[WC] tetragonal ordered Ti5Zn4In0.5Ga0.5 (I4/mmm): density of states within about 0.4 eV of the Fermi level = 0.985 states/eV per atom
[rev-vdW-DF2] rhombohedral ZrSHCl (R3m): elastic constant C33 = 47.24 GPa, elastic constant C44 = 10.76 GPa, Poisson's ratio (Hill average) = 0.248
[DFT-r2SCAN] orthorhombic HfSi (hafnium monosilicide) (Cmmm): density of states within about 0.2 eV of the Fermi level = 0.423 states/eV per atom, mean Fermi velocity = 5.424 10⁵ m/s
[M06-2X] triclinic C52H46O4 (P-1), under 4 GPa: calculated smallest direct gap = 4.865 eV
[r2SCAN+rVV10] orthorhombic IrC4N2H4Br2 (Cmmm) (remark: doubtful): volume = 12.2 Å³/atom
[optPBE-vdW] tetragonal ordered NiVSi1.5Ge0.5 (P4mm): calculated band gap = 0.00 eV
[LDA (VWN)] rhombohedral InBiS2 (R-3m), under biaxial strain of +1.6% in the (0001) plane: density of states within about 0.2 eV of the Fermi level = 0.153 states/eV per atom, mean Fermi velocity = 10.55 10⁵ m/s
[DFT-PBEsol] Mg3Hg3Se5Te (P3m1), on the lattice of Cd3Hg3Se5Te: mean distance to the nearest neighbour = 2.654 Å, mean distance from the Mg site to its 4 nearest neighbours = 2.650 Å
[DFT-HSE06] K2NaTa3O9 (P-3m1), -1.6% biaxial strain in the (0001) plane: calculated band gap = 3.58 eV
[DFT-r2SCAN] triclinic ordered YTa0.5Nb0.5O4 (P-1): density = 6.542 g/cm³, mean distance to the nearest neighbour = 1.973 Å, lattice constant a = 5.115 Å, lattice constant b = 5.447 Å, lattice constant c = 10.62 Å, mean distance from the Y site to its 8 nearest neighbours = 2.367 Å
[PET-OMat-S (machine-learned potential)] Rh4NiCu (P3m1): elastic constant C44 = 62.46 GPa, Poisson's ratio (Hill average) = 0.321, longitudinal speed of sound in a polycrystal = 5.410 km/s, transverse speed of sound in a polycrystal = 2.780 km/s, elastic Debye temperature = 390.5 K
[HSE06+BSE] cubic GeSiO3 (Pm-3m), using the GeTiO3 cell parameters: median energy of the optical transitions = 5.335 eV
[DFT-HSE06] tetragonal Cd5OTe4 (I-4m2), -1.2% [001] uniaxial strain: calculated band gap = 1.25 eV
[PET-MAD-S 1.6 (machine-learned potential)] trigonal AlBNP (P3m1): volume = 11.4 Å³/atom
[rSCAN] tetragonal BaAl2SnO6 (P4/mmm) (remark: doubtful: it includes the strain energy of another functional's geometry): formation energy = -2.51 eV/atom
[PBEsol+DMFT] FeCo3N (Pm-3m), +2.4% uniaxial strain along [110], other dimensions held: largest lasting moment of a d shell in the paramagnet = 2.838 μB, largest instantaneous moment of a d shell = 2.953 μB
[GW (G₀W₀@PBE)] trigonal GaAl2P3 (P3m1), -1.6% [0001] uniaxial strain: calculated band gap = 2.13 eV
[DFT-PBEsol] trigonal LaAuZnSb2 (P3m1): volume = 26.8 Å³/atom
[DFT-PBEsol] Ni5MgAs (P4/mmm): reflectance at 589 nm = 62.20 %, refractive index at 589 nm = 2.366, extinction coefficient at 589 nm = 3.702, refractive index at 193 nm = 1.301, extinction coefficient at 193 nm = 1.879
[SevenNet-l3i5 (machine-learned potential)] orthorhombic Gd4PtHg2Ga (Pmmm): lowest optical phonon at the zone centre (negative if imaginary) = 12.69 cm⁻¹
[PET-OMat-S (machine-learned potential)] rhombohedral CuGeF6 (R-3): volume = 12.4 Å³/atom
[DFT-HSE06] tetragonal Ti2Co (I4/mmm), -1.2% [110] uniaxial strain: net magnetic moment = 0.18 μB/atom
[DFT-r2SCAN] CsAgAu2Se2 (C2/c): density = 6.853 g/cm³, mean distance to the nearest neighbour = 2.671 Å, lattice constant a = 15.67 Å, lattice constant b = 6.032 Å, lattice constant c = 10.94 Å, β of the conventional cell = 132.0 °
[DSH] C2HgN2 (I-42d), +1.5% shear strain between [110] and [001]: calculated smallest direct gap = 8.715 eV